Computed values

When a (100)-oriented surface of intermetallic TiIr2 [Cmmm] (3.8 Å film) is calculated with DFT-r2SCAN, the surface energy per unit area is 3.11 J m⁻². We ran DFT-HSE06 on the neutral Mn self-interstitial (Mn_i) in H4MnO2Br2 [C2/m] (36-atom cell) (remark: not the ground state) and found that its theoretical widest gap in the density of states around E_F is 3.936 eV, its theoretical HOMO-LUMO energy gap ΔE_HL is 3.936 eV, its M_tot per cell is 25 μ_B and its max. atomic spin moment m_s is 4.572 μ_B.